formula, space group, theory, remark, energy of mixing from NiPt and CoPt in the C2/m structure [meV/atom]
CoNi3Pt4, P1, HISS, doubtful: it includes the strain energy of another functional's geometry, -16.17